Simulation summary

[r2SCAN meta-GGA] m-ZrO2, Ca_{Zr}–H_{i} center, charge -1 (remark: such values missed their lab check, which had only other elements): defect-induced change in the 3d binding energy of one zirconium atom 3.0 Å from the center of the defect (initial-state model, relative to the perfect crystal) = -0.28 eV, defect-induced change in the 3d binding energy of one zirconium atom 3.1 Å from the center of the defect (initial-state model, relative to the perfect crystal) = -0.01 eV, defect-induced change in the 3d binding energy of one zirconium atom 3.3 Å from the center of the defect (initial-state model, relative to the perfect crystal) = -0.17 eV, defect-induced change in the 3d binding energy of one zirconium atom 3.7 Å from the center of the defect (initial-state model, relative to the perfect crystal) = -0.34 eV, defect-induced change in the 3d binding energy of one zirconium atom 3.8 Å from the center of the defect (initial-state model, relative to the perfect crystal) = -0.10 eV